Simulation summary

crystal & space group & theory & enthalpy of formation [eV per atom] \\
\hline
C$_{11}$H$_{12}$Au$_{2}$Cl$_{8}$N$_{2}$ & Ima2 & r2SCAN+rVV10 & -0.24 \\
Na$_{2}$Lu(CO$_{3}$)(PO$_{4}$) & P2$_{1}$/m & r2SCAN & -2.53 \\
aluminum tungsten rhenium oxide (AlWReO$_{8}$) & P3m1 & r2SCAN+rVV10 & -2.27 \\
La$_{3}$Ag intermetallic & P4/mmm & r2SCAN & -0.12 \\
SrLaZn$_{4}$ intermetallic & Imm2 & r2SCAN & -0.32 \\
actinium copper iridium oxide (AcCuIrO$_{5}$) & P$\bar{1}$ & r2SCAN+U & -1.84 \\
Co2Fe3Ti(PO4)6 & R3 & r2SCAN+U & -2.25 \\
ZnF$_{2}$·2H$_{2}$O & C2/m & r2SCAN+rVV10 & -1.59 \\
LaYPd6 & P4/mmm & r2SCAN & -0.85 \\
V2Fe2Au & P4/mbm & r2SCAN & 0.09 \\
yttrium indium oxide (Y$_{3}$InO) & Pm$\bar{3}$m & r2SCAN & -1.57 \\
palladium technetium iodide (PdTcI$_{6}$) & C2/m & r2SCAN+rVV10 & -0.20 \\